DFT results

α-quartz SiO2(10-10) with 7.6 vicinal silanols per nm², etch step (*O)SiF3 + HF(g) → *OH + SiF4(g) (HF breaking the last Si-O back bond, with a neighbouring group of the surface as the proton's relay; once the site has reacted with 2 HF), 1.31 nm² cell by r²SCAN+rVV10 (remark: not checked against measurements; a better way to the gas may need less; other bonds change too) -> desorption energy of the gaseous product 0.39 eV